compound; space group; functional; result
Mg2Cd2Te3I2; #119; rev-vdW-DF2; volume per atom 36.9 A^3/atom
Hf3N4H; #99; r2SCAN; "lowest principal plasma energy 5.07 eV; middle principal plasma frequency normalised by the highest 1; solar-weighted absorptance of a planar surface 50 %; visible light transmittance of a film 10 nm thick 86 %; LSPR quality factor −ε′/ε″ (λ = 633 nm) 0.00; optical reflectance for 633 nm light 8 %"
iron vanadate (FeVO4); #12; HSE06, on the structure from r²SCAN+U, of the electrons alone, at long wavelengths; "index of refraction (n) 2.350; double refraction 0.278"
In5B6Se6; #2; r2SCAN; volume per atom 30.4 A^3/atom